Computed values

According to PBE, In2AlP2As (P3m1) (-1.5% biaxial strain parallel to (0001)) has an ε_zz (z normal to the (0001) plane) of 0.815 %.